First-principles data

- Nb10Ge6C (space group P-31m, No. 162): r²SCAN reflectance (450 nm) 48 %, reflectance (550 nm) 52 %, reflectance (633 nm) 59 %, reflectance (650 nm) 59 %
- TiCuAuGa (space group F-43m, No. 216): r²SCAN reflectance (450 nm) 39 %, reflectance (550 nm) 43 %, reflectance (633 nm) 49 %, reflectance (650 nm) 50 %
- Ag2Zn (space group C2/m): r²SCAN reflectance (450 nm) 62 %, reflectance (550 nm) 83 %, reflectance (633 nm) 89 %, reflectance (650 nm) 89 %
- NiPt (space group Cmcm): r²SCAN reflectance (450 nm) 64 %, reflectance (550 nm) 66 %, reflectance (633 nm) 65 %, reflectance (650 nm) 65 %